r2SCAN+D3(BJ)-ATM run on tetragonal Sr4In2N (I4_1/amd, #141), B atom occupying a N lattice site, substitution level 1/4 (remark: doubtful: a missing or small moment may come from starting with too little spin, or none) finished: D(E) averaged from about 0.4 eV below to about 0.4 eV above E_F = 0.624 states/eV per atom
DFT-LDA run on cubic PdCuZn2 (Fm-3m, #225), neutral Pd on the Zn site, 32-atom supercell finished: D(E) averaged from about 0.4 eV below to about 0.4 eV above E_F = 0.336 states/eV per atom
HSE06 hybrid DFT run on cubic ScNi4Ga (F-43m, #216), Co atom occupying a Ni lattice site, substitution level 1/16 finished: D(E) averaged from about 0.4 eV below to about 0.4 eV above E_F = 0.500 states/eV per atom
HSE06 hybrid DFT run on tetragonal Au3Ag2 (I4/mmm, #139), neutral Au monovacancy (next to 4 Ag and 8 Au), 25-atom supercell finished: D(E) averaged from about 0.4 eV below to about 0.4 eV above E_F = 0.219 states/eV per atom
r2SCAN meta-GGA run on rhombohedral GaGeSb (R-3m, #166), neutral Ga on the Sb site, 24-atom supercell finished: D(E) averaged from about 0.4 eV below to about 0.4 eV above E_F = 0.205 states/eV per atom
TM run on orthorhombic Mg2RhIn3 (Pmma, #51), neutral Mg on the Rh site, 24-atom supercell finished: D(E) averaged from about 0.4 eV below to about 0.4 eV above E_F = 0.316 states/eV per atom
HSE06 hybrid DFT run on cubic AuIn2 (Fm-3m, #225), Si atom occupying an Au lattice site, substitution level 1/8 finished: D(E) averaged from about 0.4 eV below to about 0.4 eV above E_F = 0.310 states/eV per atom
DFT (PBEsol) run on hexagonal Sr2NiCuSb2 (P-6m2, #187), Fe atom occupying a Ni lattice site, substitution level 1/4 (remark: doubtful) finished: D(E) averaged from about 0.4 eV below to about 0.4 eV above E_F = 0.455 states/eV per atom